Simulation summary

[finite-field PBEsol] OH-terminated amorphous SiO₂ (4.1 OH nm⁻²), those unreacted O-H bonds that were held in place (1 per cell) around the step O-H* + O-HfCl3* → (O)2HfCl2* + HCl (earlier: HfCl4 binds at O-H and loses Cl as HCl), supercell cross-section 1.5 nm² (remark: not checked against measurements; one small patch, and a learned potential made the glass; the product may have lower forms; each bond is taken as a local mode): total integrated IR intensity of their stretching bands after the step (out-of-plane polarization) = 0.0 km/mol